CsCdBr3 (space group P63/mmc), (10-10) surface, 6.8 Å film by TPSS (remark: doubtful: it includes the strain energy of another functional's geometry) => E_surf 0.05 J/m²
Mo₂Ta₂HfC₅(110) surface (space group C2/m, No. 12), 5.9 Å film by DFT (PBE) => E_surf 2.84 J/m²
Bi₃SbSeTe₅(010) surface (space group Cm, No. 8), 4.3 Å film by PBEsol+D3 (remark: doubtful: it includes the strain energy of another functional's geometry) => E_surf 0.51 J/m²
Ga₅As₂Sb₃(100) surface (space group Imm2, No. 44), 8.4 Å film by DFT (r2SCAN) => E_surf 0.58 J/m²
MgO(110) surface (space group Fm3̄m, No. 225), 9.0 Å film by PET-OMAD-S (machine-learned potential) => E_surf 2.32 J/m² [measured: MgO (Fm-3m): surface energy = 1.2 J/m² (experimental)]
orthorhombic WP(100) surface, 8.5 Å film by MACE-MPA-0 (machine-learned potential) => E_surf 2.36 J/m²
Co2B (space group I4/mcm), (101) surface, 7.9 Å film by PET-OMat-S (machine-learned potential) => E_surf 2.67 J/m²
TaNbN (space group P4/nmm), (100) surface, 4.7 Å film by PET-MAD-S 1.6 (machine-learned potential) => E_surf 2.91 J/m²
rock-salt AgCl(001) surface, 5.6 Å film by DFT (PBEsol) (remark: doubtful: it includes the strain energy of another functional's geometry) => E_surf 0.22 J/m²
bcc Fe(001) surface (space group Im3̄m, No. 229), 4.2 Å film by DFT (PBE) (remark: doubtful: it includes the strain energy of another functional's geometry) => E_surf 2.63 J/m² [measured: Fe (Im-3m): mean surface energy = 2.17 J/m²]
Ga₂AsP(010) surface (space group Cm, No. 8), 17.6 Å film by DFT-LDA (remark: doubtful: it includes the strain energy of another functional's geometry) => E_surf 0.80 J/m²
AlInPAs(112̄0) surface (space group R3m, No. 160), 8.1 Å film by r²SCAN+rVV10 (remark: doubtful: it includes the strain energy of another functional's geometry) => E_surf 0.79 J/m²
RhPt (space group P4/mmm), (110) surface, 5.8 Å film by MACE-MPA-0 (machine-learned potential) => E_surf 2.05 J/m²
TiCrH (space group Amm2), (110) surface, 5.0 Å film by DFT (PBEsol) (remark: doubtful) => E_surf 2.14 J/m²
KMgBi (space group P4/nmm), (100) surface, 7.3 Å film by DFT (PBEsol) => E_surf 0.45 J/m²
MoW(010) surface (space group Cmmm, No. 65), 9.0 Å film by DFT-LDA (remark: doubtful: it includes the strain energy of another functional's geometry) => E_surf 3.46 J/m²
AlCu₃(100) surface (space group Pmmn, No. 59), 8.3 Å film by EAM (force field) => E_surf 1.24 J/m²
WC-type MoN(112̄0) surface, 5.7 Å film by DFT-LDA (remark: doubtful: it includes the strain energy of another functional's geometry) => E_surf 2.39 J/m²
rock-salt ZrC(001) surface (space group Fm3̄m, No. 225), 18.8 Å film by DFT (PBEsol) (remark: doubtful: it includes the strain energy of another functional's geometry) => E_surf 1.82 J/m² [measured: ZrC (Fm-3m): mean surface energy = 0.9 J/m²]
TaAl (space group Cmmm), (010) surface, 10.5 Å film by DFT (PBE) => E_surf 2.00 J/m²
HfO₂(010) surface (space group Pca2₁, No. 29), 5.0 Å film by DFT (PBEsol) => E_surf 1.81 J/m²
chalcopyrite CuGaS2 (space group I-42d), (110) surface, 3.8 Å film by DFT (r2SCAN) => E_surf 0.45 J/m²
NbAlO₄(010) surface (space group Pbcn, No. 60), 11.3 Å film by r²SCAN+rVV10 => E_surf 1.43 J/m²
HfZrO4 (space group P21/m), (001) surface, 7.1 Å film by DFT (PBEsol) (remark: doubtful: the cells may differ in a second way, such as a distortion that only some of them made, so their differences needn't come from the stated change) => E_surf 1.19 J/m²